compound, space group, method, result, lab value
Ir3Zn, Pm-3m, GGA-PBE, ρ_calc 18.46 g/cc; atomisation energy per atom 5.70 eV per atom; Fermi-level density of states 1.05 per eV per atom, -
Li3AgI4, Pmn21, GGA-PBE, net spin moment 0.0 Bohr magnetons per atom, -
Ca3Ru2Ga2Si4, "Immm, no. 71", r²SCAN, volume 19 Å^3/atom, -
ordered Mg0.5Hg1.5In, "P-6m2, no. 187", r²SCAN, net spin moment 0.0 Bohr magnetons per atom, -
Cs3Au3Sb2, "Cmce, no. 64", HSE06 with spin-orbit coupling, computed E_gap 1.7 eV, -
FeRhO4, Cmmm, r²SCAN, heat of formation -1.1 eV per atom, -
CsNaCrO4, "P3, no. 143", r²SCAN, modulus of rigidity (G) 14.3 GPa; Young's modulus E 37 GPa, -
RbTcF5, "P4/mmm, no. 123", r²SCAN+rVV10, net spin moment 0.0 Bohr magnetons per atom, -
Sc2ICl2, "C2/m, no. 12", r²SCAN+rVV10, volume 26 Å^3/atom, -
EuCuIn4, "Cmcm, no. 63", r²SCAN, computed E_gap 0.0 eV, -
Mn2Ir4P, "I4/mmm, no. 139", r²SCAN, maximum local magnetic moment 3.44 Bohr magnetons; spontaneous magnetization 0.00 T; absolute value of the spin polarization at EF 0.0 %; FM stabilisation energy against the most favourable competing order -211 meV per magnetic atom, -
Am3Ga4Al5, P4/mmm, GGA-PBE, maximum local magnetic moment 6.14 Bohr magnetons; spontaneous magnetization 0.00 T; absolute value of the spin polarization at EF 0.0 %; FM stabilisation energy against the most favourable competing order -109 meV per magnetic atom, -
LiIrB, "Fddd, no. 70", GGA-PBE, modulus of rigidity (G) 69 GPa; Young's modulus E 183 GPa, -
Mn3Pd4Pb, "P4/mmm, no. 123", r²SCAN, volume 16 Å^3/atom, -
PBrCl8, "Cm, no. 8", r²SCAN+D4, net spin moment 0.0 Bohr magnetons per atom, -
Cs3TlCl6, R-3c, r²SCAN+rVV10, ρ_calc 3.61 g/cc; E_hull (compound itself excluded from the hull) 25 meV/atom; atomisation energy per atom 3.10 eV per atom, -
KSiF5·H2O, "Cm, no. 8", DD-r²SCANH, computed E_gap 13.7 eV, -
tungsten, -, GGA-PBE, net spin moment 0.0 Bohr magnetons per atom, -
Ca2Lu2O5, "C2/m, no. 12", r²SCAN, computed E_gap 3.7 eV, -
silver chromate, "Fd-3m, no. 227", HSE, computed smallest direct gap 2.49 eV, -
LuIrTe, "F-43m, no. 216", GGA-PBE, net spin moment 0.0 Bohr magnetons per atom, -
ScC6, R-3m, r²SCAN, heat of formation 0.0 eV per atom, -
cubic strontium fluoride, -, r²SCAN, ρ_calc 4.30 g/cc; E_hull (compound itself excluded from the hull) -872 meV/atom; atomisation energy per atom 5.42 eV per atom, "density = 4.24 g/cm³ (293 K), cohesive energy = 367.1 kcal/mol"
LiCu(BF4)F2, C2/m, r²SCAN, ρ_calc 2.58 g/cc; E_hull (compound itself excluded from the hull) 46 meV/atom; atomisation energy per atom 4.56 eV per atom, -